1. orthorhombic KCo2Al8Si in Cmmm: r2SCAN magnetic moment 0.00 μB per atom